DFT results

## tetragonal Ba2PbZr3O9 [P4/mmm], at a pressure of 5 GPa
DFT (r2SCAN) results
cell length a: 4.153 angstrom
c lattice constant: 12.45 angstrom
ρ: 6.956 g/cm³
⟨d_NN⟩: 2.243 angstrom
mean distance between the zirconium site and the 6 closest atoms: 2.076 angstrom

## α-quartz silica
DFT (PBE) results
cell length a: 5.029 angstrom
c lattice constant: 5.518 angstrom
ρ: 2.476 g/cm³
⟨d_NN⟩: 1.625 angstrom
smallest separation between any silicon atom and another atom: 1.625 angstrom
measured: a = 4.9, c = 5.39 Å (α quartz, 298 K), density = 2.65 g/cm³ (β-quartz (low-temperature, trigonal), 298 K)

## Cd2STe [P-4m2], +0.5% biaxial strain in the (110) plane
DFT (PBE) results
cell length a: 4.442 angstrom
c lattice constant: 6.284 angstrom
ρ: 5.150 g/cm³
⟨d_NN⟩: 2.672 angstrom
minimum first-shell distance around S: 2.620 angstrom
distance from sulfur to the furthest atom in its first coordination sphere: 2.620 angstrom

## monoclinic KCrAs2S7 [C2], biaxially strained by +1.6% in the (001) plane
DFT (PBEsol) results
cell length a: 9.001 angstrom
b-axis length: 9.954 angstrom
c lattice constant: 6.283 angstrom
ρ: 2.777 g/cm³
⟨d_NN⟩: 2.308 angstrom
minimum first-shell distance around S: 2.170 angstrom

## hexagonal mercury telluride [P6_3/mmc]
DFT-LDA results
cell length a: 4.836 angstrom
c lattice constant: 6.435 angstrom
ρ: 8.363 g/cm³
⟨d_NN⟩: 2.792 angstrom
measured: HgTe (F-43m): density = 8.079 g/cm³ (single crystal, 290 K)

## trigonal GeBi4Te7 [P-3m1], biaxially strained by +3% in the (0001) plane
rev-vdW-DF2 results
cell length a: 4.527 angstrom
c lattice constant: 23.29 angstrom
ρ: 7.239 g/cm³
⟨d_NN⟩: 3.114 angstrom
minimum first-shell distance around Ge: 3.069 angstrom
distance from germanium to the furthest atom in its first coordination sphere: 3.069 angstrom
measured: unstrained GeBi4Te7 (trigonal, P-3m1): a = 4.356, c = 23.928 Å (XRD), density = 7.638 g/cm³ (calculated from lattice parameters)

## hexagonal PbHgSeTe [P6_3mc], biaxially strained by +0.8% in the (0001) plane
PBE+D3(BJ) results
cell length a: 4.431 angstrom
c lattice constant: 16.68 angstrom
ρ: 7.194 g/cm³
⟨d_NN⟩: 2.818 angstrom
minimum first-shell distance around Se: 2.616 angstrom
distance from selenium to the furthest atom in its first coordination sphere: 2.616 angstrom

## monoclinic SnTi2O6 [C2], biaxially strained by +1.5% in the (001) plane
DFT (PBEsol) results
cell length a: 10.01 angstrom
b-axis length: 5.641 angstrom
c lattice constant: 6.177 angstrom
ρ: 2.957 g/cm³
⟨d_NN⟩: 1.819 angstrom
minimum first-shell distance around Ti: 1.802 angstrom

## InLi3O2 [R-3m], at 7.5 GPa
DFT (PBEsol) results
cell length a: 5.853 angstrom
c lattice constant: 8.095 angstrom
ρ: 3.477 g/cm³
⟨d_NN⟩: 1.830 angstrom
mean distance between the lithium site and the 2 closest atoms: 1.732 angstrom

## hexagonal AlB2As3 [P-6m2], at a pressure of 2 GPa
PBE+D3(BJ) results
cell length a: 3.366 angstrom
c lattice constant: 20.59 angstrom
ρ: 4.494 g/cm³
⟨d_NN⟩: 2.084 angstrom
minimum first-shell distance around As: 1.943 angstrom
distance from arsenic to the furthest atom in its first coordination sphere: 2.491 angstrom

## monoclinic In2Ga2Se3Te [Cm], biaxially strained by +1% in the (100) plane
PBE+D3(BJ) results
cell length a: 16.39 angstrom
b-axis length: 4.029 angstrom
c lattice constant: 6.995 angstrom
ρ: 5.332 g/cm³
⟨d_NN⟩: 2.564 angstrom
minimum first-shell distance around Se: 2.484 angstrom

## orthorhombic TaNbP2 [Pmm2], biaxially strained by -0.5% in the (010) plane
DFT (r2SCAN) results
cell length a: 3.314 angstrom
b-axis length: 3.344 angstrom
c lattice constant: 11.37 angstrom
ρ: 8.855 g/cm³
⟨d_NN⟩: 2.525 angstrom
minimum first-shell distance around Nb: 2.527 angstrom

## monoclinic Hf2ZrTiO8 [P2/m], +1.5% strain applied along the [001] axis
DFT (PBEsol) results
cell length a: 4.711 angstrom
b-axis length: 3.153 angstrom
c lattice constant: 9.673 angstrom
ρ: 7.213 g/cm³
⟨d_NN⟩: 2.029 angstrom
minimum first-shell distance around Hf: 2.060 angstrom

## Ni [I4/mmm]
DFT (PBE) results
cell length a: 2.488 angstrom
c lattice constant: 3.500 angstrom

## orthorhombic TbCoB4 [Pbam]
DFT (PBE) results
cell length a: 5.902 angstrom
b-axis length: 11.44 angstrom
c lattice constant: 3.393 angstrom

## tetragonal Ca2CdSnCl8 [P4mm], at a pressure of 4.5 GPa
PBE+D3(BJ) results
cell length a: 4.827 angstrom
c lattice constant: 12.38 angstrom
ρ: 3.425 g/cm³
⟨d_NN⟩: 2.647 angstrom
minimum first-shell distance around Ca: 2.628 angstrom
distance from calcium to the furthest atom in its first coordination sphere: 3.414 angstrom